Calculated properties

r²SCAN run on monoclinic CaGeN (space group C2/m) finished: magnetization M = 0.00 μB/atom
r²SCAN run on cubic CePt3 (space group Pm-3m) finished: magnetization M = 0.00 μB/atom
r²SCAN run on monoclinic NaNb5Se8 (space group C2/m) finished: magnetization M = 0.00 μB/atom
r²SCAN run on orthorhombic Y3Ni6Zn5 (space group Immm) finished: magnetization M = 0.00 μB/atom
r²SCAN run on alpha-quartz beryllium fluoride (space group P3121) finished: magnetization M = 0.00 μB/atom
HSE06+D3 run on cadmium telluride finished: magnetization M = 0.00 μB/atom
HSE run on Mg2Ga2Te5 (space group P-3m1) finished: magnetization M = 0.00 μB/atom
r²SCAN run on rhombohedral LaYO2 (space group R-3m) finished: magnetization M = 0.00 μB/atom
r²SCAN+U run on triclinic CuCo2(PO4)2 (space group P-1) (remark: the magnetic order is undecided) finished: magnetization M = 0.00 μB/atom
r²SCAN run on tetragonal Ti4ZnGa5 (space group P4/m) finished: magnetization M = 0.00 μB/atom
r²SCAN run on LiNb2Ru3 (space group P-3m1) finished: magnetization M = 0.00 μB/atom
r²SCAN run on monoclinic Nb10C7 (space group C2/m) finished: magnetization M = 0.00 μB/atom